Pt₂Zr₂Ca in I4/mmm, No. 139 by r2SCAN meta-GGA → average imaginary part of the interband relative permittivity (800–2500 nm) 28